Task: estimate the r²SCAN+rVV10 result for As substituting for Si (next to 3 Co and 6 Zr) in ZrCoSi (P21/m) (1 in 12) (remark: doubtful: the average over energy may be far from the value at the Fermi level itself, and can even change the other way).
Answer: density of states within about 0.4 eV of the Fermi level 0.664 states/eV per atom

Q: What does HSEsol give for a thallium dopant on an aluminum site (Tl$_{Al}$) (next to 10 Al and 2 Si) in Al$_8$Si (I4/mmm, no. 139) (1/64 substitution)?
A: The density of states within about 0.4 eV of the Fermi level is 0.358 states/eV per atom.

Task: estimate the HSE result for La$_3$NiAl$_5$ (P$\bar{6}$2m, no. 189).
Answer: density of states within about 0.4 eV of the Fermi level 0.442 states/eV per atom, shear modulus (Hill average) 43.01 GPa, Young's modulus (Hill average) 106.6 GPa, elastic constant C11 109.1 GPa, elastic constant C12 41.76 GPa and elastic constant C13 50.84 GPa

Q: What does HSE give for a lead dopant on a silicon site (Pb$_{Si}$) in Ba$_2$Pt$_5$Si (I4mm, no. 107) (1/4 substitution)?
A: The density of states within about 0.4 eV of the Fermi level is 0.281 states/eV per atom.

Task: estimate the HISS result for rhombohedral elemental antimony.
Answer: density of states within about 0.4 eV of the Fermi level 0.103 states/eV per atom

Q: What does r²SCAN give for a platinum atom occupying an iridium lattice site (Pt(Ir)) (4-fold site) in Mg₂Ir₅CuB₂ (P4/mbm) (1 in 20) (remark: doubtful)?
A: The density of states within about 0.4 eV of the Fermi level is 0.412 states/eV per atom.

Task: estimate the GGA-PBEsol result for Ba$_3$Fe$_2$O$_5$Te (P4/mmm, no. 123) (remark: not the ground state; doubtful: it relaxed to a cell whose proportions differ from the given one's by over 8%).
Answer: density of states within about 0.4 eV of the Fermi level 0.468 states/eV per atom, spin polarisation near the Fermi level -22.56 % and largest spin moment on one atom 3.209 μB

Q: What does r²SCAN give for Co substituting for Pd (site 2 of 5) in Pd12AuSn3 (P4/mmm) (1 in 24)?
A: The density of states within about 0.4 eV of the Fermi level is 0.636 states/eV per atom, the spin polarisation near the Fermi level is -6.85 %, the net spin moment of the cell is 2.434 μB and the largest spin moment on one atom is 2.127 μB.

Task: estimate the GGA-PBEsol result for Zn substituting for Cu in YCu6O8Cl (Fm-3m) (1 in 12).
Answer: density of states within about 0.4 eV of the Fermi level 0.424 states/eV per atom

Q: What does r²SCAN+D3(BJ)-ATM give for a germanium dopant on a gallium site (Ge$_{Ga}$) in Mg$_9$InGa$_2$ (P4/mmm, no. 123) (1/8 substitution)?
A: The density of states within about 0.4 eV of the Fermi level is 0.368 states/eV per atom.

Q: What does TASK give for HfW$_2$TiSi$_4$ (Pm, no. 6)?
A: The density of states within about 0.4 eV of the Fermi level is 0.348 states/eV per atom.

Q: What does GGA-PBEsol give for Sr substituting for Ba in Ba4Sb3 (I-43d) (1 in 16)?
A: The density of states within about 0.4 eV of the Fermi level is 0.893 states/eV per atom.